Calculated properties

Task: estimate the HSE06 result for a defect pair of a vacant O site and an Al atom occupying a Ti lattice site in anatase titania in I4_1/amd, tetragonal (charge +2, spin 1/2, about C1 symmetry, nucleus: O with 3 Ti at 1.90 to 2.03 Å, 2.7 Å from the atom with the most spin) (remark: the defect's images may have set the spin's place; the sign means little, as η is near 1).
Answer: quadrupolar coupling constant χ of oxygen-17 -1.08 MHz and quadrupolar asymmetry parameter ηQ 0.97

Q: What does PBE0-D3(BJ)//ωB97X-D3(BJ) give for gaseous InCl2(dmae) (name: dichloro(2-dimethylaminoethoxo)indium) (remark: not checked against measurements)?
A: The IE_v is 9.33 eV, the IP_ad (cation rearranges during geometry optimization) is 8.39 eV, the AEA is 1.24 eV and the vertical detachment energy (VDE) of the anion is 2.41 eV.

Task: estimate the PBE0-D3(BJ)/SMD//B3LYP-D4 result for the wet-etch step in which aqueous HF2⁻ breaks the Ge-O bond of the GeO2 cluster model GeF3-OGe(OH)3 (with 3 extra explicit water molecules and 1 M etchant, via an associative route) (remark: this method missed its lab check).
Answer: ΔG‡(25 °C, largest rise from reactants or any earlier minimum, incl. off-path) 43.0 kJ mol⁻¹ and lg(k/s⁻¹) per bond from Eyring theory at 25 °C and c(etchant) = 1 mol/L 5.3

Q: What does ωB97M-V/SMD//B3LYP-D4 with no outer waters give for [Cu(C2HO4)(H2O)2]⁰(aq) (roughly seesaw, singlet, ligand bound by 2 carboxyl O, protonated at carboxyl O; ligand, in any protonation state: oxalate)?
A: The HOMO energy is -8.429 eV, the E_LUMO (possibly a diffuse state) is 0.546 eV, the continuum-model energy of solvation is -122.2 kJ mol⁻¹ and the μ is 10.68 D.

Task: estimate the PBEsol (partly with r2SCAN force constants) + T-matrix and Boltzmann transport result for a Ge atom occupying a Ga lattice site in IGZO in R3m, rhombohedral (ordered structure, +1 charge state, defect concentration 1×10²⁰ cm⁻³, electron-phonon scattering neglected) (remark: the same calculation in r2SCAN missed its lab check on dopants that give free carriers; the defect's scattering is probably a little low; the real, disordered material conducts heat much less well).
Answer: phonon thermal conductivity normal to the c-axis at room temperature 25.0 W/m·K and c-axis lattice thermal conductivity κL at room temperature 18.3 W/m·K

Q: What does transition-state theory on rev-vdW-DF2//r2SCAN+rVV10 give for the reaction O-H* + MoOF4 → O-MoOF3* + HF on methylated amorphous SiO2 with 2.8 Si-CH3/nm² and 1.4 OH/nm² (model of SiOCH) (10 Pa gas pressure, 1.45 nm² cell) (remark: this method missed its lab check on sticking probabilities; one patch of a glass that a learned potential made; the slab may have a lower form)?
A: The log10(r_net / s⁻¹) per site at 150 °C, competing reactions neglected is -1.3, the log10(r_net / s⁻¹) per site at 250 °C, competing reactions neglected is -1.2, the log10(r_net / s⁻¹) per site at 350 °C, competing reactions neglected is -1.1 and the log10(r_net / s⁻¹) per site at 450 °C, competing reactions neglected is -1.0.

Task: estimate the ωB97M-V//ωB97X-D3(BJ) result for the gas-phase dissociation ZnH(vinyl)⁺ → ZnH⁺ + C2H3 (remark: not checked against measurements).
Answer: dissociation energy (T = 0 K) 2.10 eV

Q: What does GGA-PBEsol give for BaAs3 in C2/m, monoclinic (crystal structure from r²SCAN, lattice constants ordered c < b < a) (remark: without dispersion, so weakly bound layers or chains may lie too far apart; it has a gap, or nearly one, in some functional, so may be no metal)?
A: The average Fermi velocity is 4.71 ×10⁵ m/s.

Q: What does r2SCAN+rVV10 give for the reaction O-H* + MoO2Cl2 → O-MoO2Cl* + HCl (first ligand exchange) on Ge(100)-(2×1), with one OH and one H on each dimer, and every OH on the same side of the row (1.28 nm² cell)?
A: The change in activation energy on including ZPE, with the adsorbed state as the initial state is -0.15 eV, the zero-point energy correction to the transition-state energy relative to the separated reactants is -0.10 eV, the zero-point energy correction to the adsorption energy before reaction is 0.05 eV and the zero-point vibrational contribution to the energy of reaction, from isolated reactants to isolated products is -0.11 eV.

Task: estimate the r²SCAN result for an O atom (bonded to 1 In, 1 Ga and 1 Zn; 1.63 Å from the defect) at interstitial H (charge -1; as a hydroxyl; nearest metals Ga at 2.4 Å, Ga at 2.5 Å, Zn at 2.6 Å, Zn at 2.7 Å and In at 2.8 Å) in amorphous In-Ga-Zn oxide (In:Ga:Zn = 1:3:2) (remark: not checked against measurements; a learned potential made the glass; metals trap two of the electrons, and in HSE06 such forms are almost never as stable as charge +1; without the cell's charged background, about 0.2 eV higher per unit of positive charge; with the core hole its sign may differ).
Answer: O 1s BE shift (initial state only) vs. mean O BE of the defect-free film -0.40 eV and initial-state O 1s core-level binding energy shift relative to the same atom in the defect-free structure 0.41 eV

Task: estimate the r2SCAN with HSE06 band edges result for a F atom occupying an O lattice site in hafnium zirconate in P-1, triclinic (ordered alloy, Wyckoff position 2i with 1 Hf, 2 Zr and 1 O neighbors at an average distance of 2.20 Å) (remark: a further charge may be stable; this method missed its lab check).
Answer: maximum stable charge state, q_max 1 e and lowest value of q among the stable charge states 0.00 e

Task: estimate the ωB97M-V/SMD//B3LYP-D4 result for the aqueous cleavage of the Si-O bond of Si(OH)3-OB(OH)2 (a cluster model of borosilicate glass) by water (3 further explicit waters, in pure water, associative path) (remark: this method missed its lab check).
Answer: G(reactant complex) − G(separated reactants) at 25 °C 11.5 kJ mol⁻¹, Gibbs free energy at 25 °C of adduct intermediate Int1 referenced to the infinitely separated reactants 47.4 kJ mol⁻¹, Gibbs free energy of TS2 (2 H transfers) relative to the separated reactants at 25 °C 77.9 kJ mol⁻¹, ΔG of the second intermediate vs. separated reactants (adduct, 25 °C) 77.3 kJ mol⁻¹ and Gibbs free energy of the product complex relative to the separated reactants at 25 °C 12.2 kJ mol⁻¹

Task: estimate the harmonic transition-state theory on r2SCAN+rVV10//rev-vdW-DF2 result for the decomposition of surface-bound CH3CH(CH3)OH to surface-bound CH3CH(CH2)OH and H on Rh(111) with 9.9 coadsorbed CO per nm² (simulation cell of 1.01 nm² in the surface plane) (remark: the same calculation in rev-vdW-DF2 missed its lab check on clean surfaces' barriers; any barrier to entering the layer is left out; the slab's lower magnetic state isn't used; may be too fast, as any rise to the separated fragments isn't counted).
Answer: log10 γ (reaction probability per gas-phase collision with the surface, no blocking by the layer, 300 °C) -2.2

Q: What does B2GP-PLYP-D3(BJ)//ωB97X-D3(BJ) give for the gas-phase dissociative ionization e⁻ + thd → (CH3)3CC(O)CHCO + tBu⁺ + 2 e⁻ (parent molecule: the neutral radical of the 2,2,6,6-tetramethyl-3,5-heptanedionato ligand) (remark: not checked against measurements)?
A: The thermodynamic threshold (T = 0 K) is 7.45 eV.

Q: What does ωB97M-V//r2SCAN+rVV10 give for the reaction O-H* + MoO2Cl2 → O-MoO2Cl* + HCl on a-MoO3 with 4.1 OH/nm² (Mo native oxide model) (lateral cell area: 1.46 nm²) (remark: not checked against measurements; one patch of a glass that a learned potential made)?
A: The energy of the separated products relative to the separated reactants is -0.05 eV.

Q: What does transition-state theory on optB88-vdW//r2SCAN+rVV10 give for MoO2Cl2 adsorbed on adsorbate-free (111) surface of CoSi2 whose outermost trilayer is Si-Co-Si (10 Pa gas pressure, 1.10 nm² cell) (remark: not checked against measurements; the adsorbed molecule has a nearly broken bond)?
A: The log₁₀ of the equilibrium fractional surface coverage of the undissociated molecule at 250 °C, reactions excluded is 0.0.